DFT results

KLiAg$_{3}$NBr$_{2}$ (R3m, rhombohedral) was studied in HSE (remark: doubtful: it includes the strain energy of another functional's geometry), where its enthalpy of mixing ΔH$_{mix}$ from the R$\bar{3}$m end members KLi$_{4}$NBr$_{2}$ and KAg$_{4}$NBr$_{2}$ equals -4.223 meV/atom.